K2H2IBr3 (P3m1, No. 156) | r2SCAN | ρ_calc: 2.400 g/cm3 | nearest-neighbor distance averaged over all atoms: 2.128 Å | unit-cell edge length a: 5.196 Å | c lattice constant: 13.23 Å | mean nearest-neighbour distance of Br: 1.685 Å | mean nearest-neighbour distance of I: 1.951 Å
Ti2TaNbGe4As4 (I4mm, No. 107) | r2SCAN | ρ_calc: 7.926 g/cm3 | nearest-neighbor distance averaged over all atoms: 2.639 Å | unit-cell edge length a: 5.037 Å | c lattice constant: 15.85 Å | average bond length from Nb to its 9 closest atoms: 2.745 Å | average bond length from Ta to its 9 closest atoms: 2.745 Å
Sr2Ir (Fm-3m, No. 225) | PBEsol | ρ_calc: 6.742 g/cm3 | nearest-neighbor distance averaged over all atoms: 3.086 Å | unit-cell edge length a: 7.127 Å | mean distance d_avg of the 8 nearest atoms from the Ir site: 3.086 Å
HgCd3Se2Te2 (Amm2) | r2SCAN | ρ_calc: 6.153 g/cm3 | nearest-neighbor distance averaged over all atoms: 2.719 Å | unit-cell edge length a: 4.507 Å | lattice parameter b: 9.001 Å | c lattice constant: 12.65 Å | mean distance d_avg of the 4 nearest atoms from the Hg site: 2.764 Å